DFT results

DFT-PBE predicts that the (11-20) facet of InAlPSb [P3m1, No. 156] (thickness t = 6.4 Å) has a mean distance to the nearest neighbour of 2.515 Å, a distance between the film's outermost nuclei of 5.214 Å and a shortest distance between two atoms of 2.351 Å. DFT-PBEsol predicts that the (010) surface of PdPt5Ge3 [Amm2] (17.6 Å film) has a mean distance to the nearest neighbour of 2.489 Å, a distance between the film's outermost nuclei of 15.78 Å and a shortest distance between two atoms of 2.372 Å. DFT-PBE gives the (001) facet of rocksalt ZrC (thickness t = 18.8 Å) a mean distance to the nearest neighbour of 2.312 Å, a distance between the film's outermost nuclei of 16.45 Å and a shortest distance between two atoms of 2.239 Å. DFT-PBEsol predicts that a (10-10) slab of La (~10 Å thick, outermost La replaced by Sc) has a mean distance to the nearest neighbour of 3.365 Å, a height between the outermost atoms of 6.240 Å and a distance from a replaced site to the nearest atom of the rest of the film of 3.293 Å. PBE+D3(BJ) gives an isolated sheet of In3GaSe3S [Pm, No. 6] (2-layer slab) a mean distance to the nearest neighbour of 2.542 Å, a height between the outermost atoms of 13.57 Å and a mean spacing of the layers of 8.175 Å. DFT-PBE gives the (110) surface of zinc-blende GaN [F-43m] (11.2 Å film) a mean distance to the nearest neighbour of 1.934 Å, a distance between the film's outermost nuclei of 9.727 Å and a shortest distance between two atoms of 1.862 Å. PBE+D3(BJ) predicts that an isolated sheet of WTeS [C2/m, No. 12] (2-layer slab) has a mean distance to the nearest neighbour of 2.504 Å, a height between the outermost atoms of 10.52 Å and a mean spacing of the layers of 6.616 Å. DFT-PBEsol gives a (100) film of HfTiSi2 (about 7 Å thick (on the ordered crystal's own axes), with Ta for the outermost Ti) a mean distance to the nearest neighbour of 2.484 Å, a height between the outermost atoms of 5.807 Å and a distance from a replaced site to the nearest atom of the rest of the film of 2.478 Å.